Calculated properties

short-circuited TiN(111)/Al₀.₆₇Sc₀.₃₃N(0001)/TiN(111) capacitor with a wurtzite film and Ti-terminated electrodes, 8 cation planes thick, ordered alloy with zigzag chains of the rarer cation, rock-salt TiN strained to fit the film, single domain, with Ga in place of all the outermost cations at its top interface, polarized toward the top interface by r2SCAN+rVV10 (remark: not checked against measurements; the electrode is strained by up to 5.6%; an interface reacted) → out-of-plane polarization at the film center normalized to the bulk value 99 %